Calculated properties

MoZn6 [Fm-3m] / r2SCAN / field gradient Vzz (Mo): 0.00 ×10²¹ V/m² / field gradient Vzz (Zn): -12.7 ×10²¹ V/m² / field gradient's asymmetry (Zn): 0.18 / quadrupole coupling size (Zn): 37.5 MHz / highest NQR line (Zn): 11.2 MHz
trigonal BiO₆RuSb [P3̄1c], 99Ru Mössbauer effect / r2SCAN / isomer shift against Ru metal (Ru): -0.26 mm/s / quadrupole coupling (Ru): -1.43 mm/s / field gradient Vzz (Ru): -18.5 ×10²¹ V/m² / field gradient's asymmetry (Ru): 0.00
trigonal Cl₆CrKSr [P3̄1c] / r2SCAN+U+rVV10 / hole mass (in the ab plane): 12 m_e / hole mass (along c): 5.2 m_e
tetragonal B₂CCo₂Y [I4/mmm] / r2SCAN / interband ε2 (0.5 eV): 23 / interband ε2 (0.75 eV): 40 / interband ε2 (1 eV): 30 / interband ε2 (1.25 eV): 34 / interband ε2 (1.5 eV): 29 / interband ε2 (2 eV): 26
CsCu2MoBr8 [C2/m] / r2SCAN+U+rVV10 / resistivity times mean free path along worst axis: 614 ×10⁻¹⁶ Ω m² / spin polarisation of current: 100 %
monoclinic Pd₂Zn [P2/m] / r2SCAN / formation energy: -0.5 eV per atom
tetragonal Ag₂CaSr₂ [P4/mbm] / r2SCAN / shear modulus: 12.6 GPa / Young's modulus: 33.0 GPa / Poisson ratio: 0.31 / density: 4.36 g/cm³ / hydrostatic bulk modulus: 28.3 GPa / universal anisotropy index: 0.68
Nb6Cr5Al [Immm] / r2SCAN / resistivity times mean free path along worst axis: 13.3 ×10⁻¹⁶ Ω m² / spin polarisation of current: -18 %
monoclinic LaO₇U₂ [P2₁/m] / r2SCAN+U / nearest neighbours (U–O): 2.01 Å / nearest neighbours (La–O): 2.44 Å
rhombohedral MnS₃Ti [R3̄] / r2SCAN / gap slope with pressure: -38.5 meV/GPa / calculated gap slope with log volume: 3.03 eV / calculated least direct gap slope with log volume: 3.18 eV / log moment slope with log volume: 0.36 / hydrostatic bulk modulus: 78.7 GPa
monoclinic ferrous oxide [C2/c] / r2SCAN / mean spins with what they induce (Fe): 3.87 μB
SrIn2Sn [P21/m] / r2SCAN / electrons per atom (filled shells, Sn 5p): 3.0 / band centre from the Fermi level (filled shells, Sn 5p): -3.07 eV
tetragonal RhRu₃Y₄ [P4/mmm] / r2SCAN / colour CIELAB (L*): 72 / colour CIELAB (a*): 2 / colour CIELAB (b*): 9 / colour CIELAB (C*): 9
Sr2Ni2Ag [Immm] / r2SCAN / elastic constant (C11): 96.9 GPa / elastic constant (C12): 58.1 GPa / elastic constant (C13): 31.9 GPa / elastic constant (C22): 67.8 GPa / elastic constant (C23): 38.4 GPa / elastic constant (C33): 79.4 GPa
orthorhombic C₂FeN₇Sr₆ [P2₁2₁2] / r2SCAN / elastic constant (C11): 122 GPa / elastic constant (C12): 45.2 GPa / elastic constant (C13): 36.7 GPa / elastic constant (C22): 99.3 GPa / elastic constant (C23): 36.2 GPa / elastic constant (C33): 99.1 GPa
monoclinic Ba₂GaSn₃ [Cm] / r2SCAN / mean Bader basin volume (Ba): 30.4 Å³ / mean Bader basin volume (Ga): 28.8 Å³ / mean Bader basin volume (Sn): 38.1 Å³
MnP2O7 [P63/m] / r2SCAN+U / electron density of states mass: 9.6 m_e / effective density of conduction states at 300 K: 7.4e+20 per cm³ / distance to the next conduction band of its spin: 0.00 eV / distance to the conduction bottom of the other spin: 0.82 eV / hole mass: 4.8 m_e / hole density of states mass: 6.2 m_e
orthorhombic La₂N₄W [Fddd] / r2SCAN / elastic constant (C44): 13.7 GPa / elastic constant (C55): 35.3 GPa / elastic constant (C66): 24.4 GPa
monoclinic Ag₂In₂S₆Si [Cc] / r2SCAN / gap slope with pressure: -12.6 meV/GPa / calculated gap slope with log volume: 0.48 eV / calculated least direct gap slope with log volume: 0.48 eV / hydrostatic bulk modulus: 38.0 GPa
Ta2CrB2 [P4/mbm] / r2SCAN / states at the Fermi level per eV per atom of its element (Ta 5d): 0.18 / states at the Fermi level per eV per atom of its element (Cr 3d): 0.81 / states at the Fermi level per eV per atom of its element (B 2p): 0.071
orthorhombic AlB₄Hf [Immm] / r2SCAN / quadrupole coupling size (Al): 6.58 MHz / highest NQR line (Al): 1.78 MHz / field gradient Vzz (B): 1.12 ×10²¹ V/m² / field gradient's asymmetry (B): 0.26 / quadrupole coupling size (B): 1.10 MHz / highest NQR line (B): 0.554 MHz
monoclinic boron trioxide [C2/m] / r2SCAN+rVV10 / energy above hull: 119 meV/atom / cohesive energy: 6.69 eV/atom / density: 2.48 g/cm³; vs experiment: B2O3 (amorphous): density 1.84 g/cm³ (commercial glass, from specific gravity); B2O3 (phase not stated): cohesive energy 3145.7 kJ/mol (298 K, enthalpy of atomisation at 298.15 K)
BaB4O6F2 [Cc] / r2SCAN / field gradient Vzz (Ba): -9.74 ×10²¹ V/m² / field gradient's asymmetry (Ba): 0.85 / quadrupole coupling size (Ba): 55.6 MHz / highest NQR line (Ba): 30.9 MHz
cubic Al₂CCoTi₃ [Fd3̄m] / r2SCAN / states at the Fermi level per eV per atom of its element (Ti 3d): 1.48 / states at the Fermi level per eV per atom of its element (Co 3d): 0.84 / states at the Fermi level per eV per atom of its element (Al 3p): 0.47 / states at the Fermi level per eV per atom of its element (C 2p): 0.11
orthorhombic Ag₂Ca₃Rh [Cmmm] / r2SCAN / resistivity times mean free path along worst axis: 20.8 ×10⁻¹⁶ Ω m²
YCuMo2O8 [P1] / r2SCAN / mean Bader basin volume (Y): 12.7 Å³ / mean Bader basin volume (Cu): 13.0 Å³ / mean Bader basin volume (Mo): 9.0 Å³ / mean Bader basin volume (O): 13.5 Å³
monoclinic As₂CuPd₈ [Cm] / r2SCAN / electrons per atom (filled shells, As 4p): 3.3 / band centre from the Fermi level (filled shells, As 4p): -5.06 eV
monoclinic Br₈InNa₂Pu [P2/m] / r2SCAN+U / formation energy: -1.6 eV per atom
orthorhombic BeCs₂SnTe₄ [Fddd] / r2SCAN+rVV10 / field gradient Vzz (Cs): 4.50 ×10²¹ V/m² / field gradient's asymmetry (Cs): 0.95 / quadrupole coupling size (Cs): 0.373 MHz / highest NQR line (Cs): 0.072 MHz / field gradient Vzz (Be): 0.035 ×10²¹ V/m² / field gradient's asymmetry (Be): 0.96
monoclinic CrRb₃S₆Sc₂ [C2/m] / r2SCAN / mean Bader basin volume (Rb): 25.6 Å³ / mean Bader basin volume (Sc): 10.3 Å³ / mean Bader basin volume (Cr): 10.4 Å³ / mean Bader basin volume (S): 28.9 Å³
orthorhombic Al₂As₂Ga₂O₉ [Pbam] / r2SCAN / field gradient Vzz (Ga): -8.31 ×10²¹ V/m² / field gradient's asymmetry (Ga): 0.18 / quadrupole coupling size (Ga): 34.3 MHz / highest NQR line (Ga): 17.3 MHz / field gradient Vzz (Al): 1.26 ×10²¹ V/m² / field gradient's asymmetry (Al): 0.46
hexagonal AuCuO₂ [P6₃/mmc] / r2SCAN / mean Bader charge (Cu): 1.39 e / mean Bader charge (Au): 0.56 e / mean Bader charge (O): -0.97 e